Crystal & System & Functional & Binding energy of the Ru 3d5/2 photoemission line (zero at the Fermi level, calibrated using one measured line) [eV] & Ru 3d5/2 BE shift from the substrate signal [eV] \\
\hline
Ru(0001) slab with an ordered (2×2) overlayer of O adatoms in threefold hcp positions (¼ monolayer) & surface Ru atom (bonded to 9 Ru, and to O of the adsorbate; 1.2 Å below the adsorbate-free surface's top heavy atom) beside intact adsorbed EtOH, adsorbed at an areal density of 0.99/nm² & RPBE ΔSCF on r2SCAN+rVV10 geometries & 279.72 & -0.27 \\